Calculated properties

HfZrO4 (P21/m, monoclinic), (0 1 0) face, t_film = 5.4 Å
functional: HSE06@PBE
ionization potential: 6.69 eV